Computed values

ordered HgS$_{0.5}$Se$_{0.5}$ (Cm, monoclinic)
functional: r²SCAN
theoretical density: 7.618 g/cm^3
mean nearest-neighbor separation: 2.603 Å
unit-cell edge length a: 15.85 Å
unit cell dimension b: 4.288 Å
cell length c: 10.22 Å
∠(a, c) of the conventional cell: 105.5 deg

ordered W$_{0.25}$Mo$_{0.75}$O$_{2}$ (P2/m, monoclinic)
functional: r²SCAN
theoretical density: 7.542 g/cm^3
mean nearest-neighbor separation: 1.958 Å
unit-cell edge length a: 4.936 Å
unit cell dimension b: 2.712 Å
cell length c: 9.863 Å
∠(a, c) of the conventional cell: 90.12 deg

CuRh$_{4}$Ta$_{2}$Ti$_{3}$ (P4mm, tetragonal)
functional: GGA-PBEsol
theoretical density: 11.09 g/cm^3
mean nearest-neighbor separation: 2.675 Å
unit-cell edge length a: 2.883 Å
cell length c: 17.66 Å
mean radius of the first coordination shell around the rhodium site: 2.814 Å

CaF$_{4}$Sn (P4/nmm, tetragonal)
functional: PBE+D3(BJ)
theoretical density: 4.285 g/cm^3
mean nearest-neighbor separation: 2.238 Å
unit-cell edge length a: 4.283 Å
cell length c: 9.919 Å
avg. NN distance at the Sn site (5 neighbors): 2.224 Å

PbTe$_{2}$Zn (P6$_{3}$mc, hexagonal)
functional: GGA-PBE
theoretical density: 5.787 g/cm^3
mean nearest-neighbor separation: 2.803 Å
unit-cell edge length a: 4.451 Å
cell length c: 17.65 Å
avg. NN distance at the Pb site (4 neighbors): 3.195 Å

CuMoNi$_{2}$ (Fm$\bar{3}$m, cubic)
functional: GGA-PBEsol
theoretical density: 9.669 g/cm^3
mean nearest-neighbor separation: 2.490 Å
unit-cell edge length a: 5.751 Å
avg. NN distance at the Mo site (8 neighbors): 2.490 Å

AlNbO$_{4}$ (P2$_{1}$, monoclinic)
functional: GGA-PBE
theoretical density: 4.320 g/cm^3
mean nearest-neighbor separation: 1.848 Å
unit-cell edge length a: 3.620 Å
unit cell dimension b: 4.777 Å
cell length c: 8.286 Å
∠(a, c) of the conventional cell: 99.42 deg

rock-salt CaO (Fm$\bar{3}$m, cubic), (001) plane strained biaxially by +2%
functional: GGA-PBE
theoretical density: 3.193 g/cm^3
mean nearest-neighbor separation: 2.394 Å
min. Ca–1NN distance: 2.394 Å
longest Ca bond length in the first coordination shell: 2.468 Å
out-of-plane strain ε$_{⊥}$ for the (001) orientation: -1.064 %
observed: unstrained CaO (Fm-3m): density = 3.35 g/cm³ (theoretical density)

AlGaN$_{6}$Y$_{4}$ (Cm, monoclinic)
functional: r²SCAN
theoretical density: 4.840 g/cm^3
mean nearest-neighbor separation: 2.059 Å
unit-cell edge length a: 12.59 Å
unit cell dimension b: 3.599 Å
cell length c: 8.261 Å
∠(a, c) of the conventional cell: 100.4 deg

ordered TiS$_{1.25}$Se$_{0.75}$ (P3m1, trigonal), ordered, space group P3m1, 15% unlike pairs
functional: PBE+D3(BJ)
theoretical density: 4.194 g/cm^3
mean nearest-neighbor separation: 2.457 Å
unit-cell edge length a: 3.362 Å
cell length c: 23.81 Å

CoSiW (Pnma, orthorhombic)
functional: GGA-PBE
theoretical density: 11.87 g/cm^3
mean nearest-neighbor separation: 2.357 Å
unit-cell edge length a: 6.060 Å
unit cell dimension b: 3.619 Å
cell length c: 6.912 Å
avg. NN distance at the Co site (4 neighbors): 2.280 Å

C$_{2}$Lu$_{6}$PbZn (P4/mmm, tetragonal)
functional: GGA-PBEsol
theoretical density: 10.78 g/cm^3
mean nearest-neighbor separation: 2.534 Å
unit-cell edge length a: 4.696 Å
cell length c: 9.404 Å
avg. NN distance at the Pb site (12 neighbors): 3.373 Å

AgBiCuPd (P3m1, trigonal)
functional: GGA-PBEsol
theoretical density: 11.02 g/cm^3
mean nearest-neighbor separation: 2.698 Å
unit-cell edge length a: 3.223 Å
cell length c: 8.154 Å
avg. NN distance at the Bi site (12 neighbors): 3.030 Å

S$_{2}$SeTe$_{2}$Zn$_{5}$ (F222, orthorhombic)
functional: GGA-PBE
theoretical density: 4.940 g/cm^3
mean nearest-neighbor separation: 2.485 Å

GeMg$_{2}$O$_{6}$Ti (R3, rhombohedral)
functional: GGA-PBE
theoretical density: 4.274 g/cm^3
mean nearest-neighbor separation: 1.918 Å
unit-cell edge length a: 5.063 Å
cell length c: 13.92 Å
avg. NN distance at the Ti site (6 neighbors): 1.994 Å

HLi (Fm$\bar{3}$m, cubic), (001) plane strained biaxially by +1%
functional: GGA-PBEsol
theoretical density: 0.827 g/cm^3
mean nearest-neighbor separation: 1.982 Å
min. Li–1NN distance: 1.982 Å
longest Li bond length in the first coordination shell: 2.006 Å
out-of-plane strain ε$_{⊥}$ for the (001) orientation: -0.225 %
observed: unstrained HLi (Fm-3m): density = 0.78 g/cm³ (288 to 293 K)